DFT results

Formula  Space group  Theory  Result
hexagonal Ba5As3H  No. 193  r²SCAN+rVV10  hole eff. mass (ab plane) 0.44 m₀; effective mass of holes in the c direction 0.20 m₀
cubic V2MoMn  No. 225  DFT (r2SCAN)  wavelength of the reflectance dip 530 nm; reflectance at the dip 52 %
triclinic MnCrO3  No. 2  r²SCAN+U  enthalpy of formation -2.2 eV/atom
Ba2Zn2F9  Pnma  hybrid DFT (HSE06)  electron effective mass m* 2.10 m₀
GdGaF6  R-3  DFT (r2SCAN)  hole eff. mass (ab plane) 7.9 m₀; effective mass of holes in the c direction 5.9 m₀
tetragonal Sr2GaBi5  No. 107  r²SCAN+rVV10  reflectance at 450 nm 68 %; reflectance at 550 nm 71 %; reflectance at 633 nm 71 %; reflectance at 650 nm 70 %
hexagonal BaZnAl  No. 187  DFT (r2SCAN)  ρλ along the worst axis 58.8 ×10⁻¹⁶ Ω m²; current spin polarization -9 %
tetragonal La2Mn2GeSi  No. 99  DFT (r2SCAN)  V/N 22 Å³ per atom